r2SCAN run on Ba₃Ce₂N₆U (space group C2/m, monoclinic) finished: D(EF) with spin-orbit interaction = 0.46 per eV per atom
r2SCAN run on NiPdSi₂ (space group Pmc2₁, orthorhombic) finished: mean atoms-in-molecules (AIM) charge on Ni = -0.47 e, mean atoms-in-molecules (AIM) charge on Pd = -0.65 e, mean atoms-in-molecules (AIM) charge on Si = 0.56 e
r2SCAN run on Au₂Ca (space group Imma, orthorhombic) finished: ρλ along the worst axis = 22.8 ×10⁻¹⁶ Ω m²
r²SCAN shifted to the HSE06 gap run on Cs₂H₂O₇P₂ (space group C2/c, monoclinic) finished: refractive index n at 11° from [100] (λ = 589 nm) = 1.55, refractive index at 589 nm at 11° to the c axis = 1.57, b-axis refractive index at 589 nm = 1.58